## CIY in #12
rev-vdW-DF2 results
ρ: 5.18 g/cm³
decomposition energy (negative if stable): -34 meV per atom
total DOS at the Fermi energy: 0.30 per eV per atom

## AlCoH2Th in #194
r2SCAN meta-GGA results
cell volume per atom: 12.8 Å³/atom